Computed values

compound; system; theory; remark; change in adsorbate binding energy from the clean surface (positive = weakened, negative = strengthened) [eV]
adsorbed CH2OH on Mo(110) (cyclopentadienyl precoverage 2.3 nm⁻²); lateral cell area: 1.75 nm²; r2SCAN+rVV10//rev-vdW-DF2; "the same calculation in rev-vdW-DF2 missed its lab check on clean surfaces; the clean surface's cell may differ in width"; 0.16